Simulation summary

compound & system & method & clamped-ion piezoelectric constant e33 [C/m²] & internal-strain part of the piezoelectric constant e33 [C/m²] & clamped-ion elastic constant C33 [GPa] \\
\hline
polar orthorhombic (Pca21) Hf0.25Zr0.75O2 with Si on 3.12% of the cation sites & stress-free, one quasi-random Zr24Hf7SiO64 cell, single domain, axis 1 the long one and 3 along the polarization as counted from fluorite & r2SCAN+rVV10 & 0.62 & -2.34 & 438 \\
Y/W co-substituted Pca2₁ ZrO$_{2}$ (Y on 6.25% of cation sites, W on 3.12% of cation sites) & zero external stress, one Zr$_{29}$Y$_{2}$WO$_{64}$ SQS supercell, one domain, index 1 for the long axis and 3 for the polar axis, pointing along P relative to fluorite & r2SCAN+rVV10 & 0.65 & -2.40 & 420 \\
polar orthorhombic (Pca21) ZrO$_{2}$ with Al on 3.12% of the cation sites and H on 1.56% of the anion sites & zero external stress, one Zr$_{31}$AlO$_{63}$H SQS supercell, one domain, index 1 for the long axis and 3 for the polar axis, pointing along P relative to fluorite & r2SCAN+rVV10 & 0.64 & -2.46 & 420 \\
polar orthorhombic Hf$_{0.75}$Zr$_{0.25}$O$_{2}$ (space group 29) with a cation-site Ti fraction of 6.25% & zero external stress, one Hf$_{23}$Zr$_{7}$Ti$_{2}$O$_{64}$ SQS supercell, one domain, index 1 for the long axis and 3 for the polar axis, pointing along P relative to fluorite & r2SCAN+rVV10 & 0.64 & -2.29 & 448 \\